First-principles data

B3LYP-D4/C-PCM run on TS3 for Ga–As cleavage by HF in the GaAs cluster model Ga(OH)2(H2O)-AsH2 in aqueous solution, no further explicit waters, etchant at 1 mol/L, a path on which the metal first binds the new group; at this point: Ga-As breaks (remark: the vibrations don't confirm a saddle) finished: Ga(central)–As(leaving) bond length = 3.472 Å, unsigned wavenumber of the imaginary mode = 20 cm^-1